First-principles data

CaCdC2O6 (space group No. 148), ε_biax = +1.5% in the (10-10) plane, all other strains zero / PET-OMat-S (machine-learned potential) / energy relative to the unstrained cell: 2.858 meV/atom / mean in-plane stress, positive in tension: 2.379 GPa
FeB-type TiSi (space group No. 62) / DFT (PBEsol) / volume: 14.5 Å³ per atom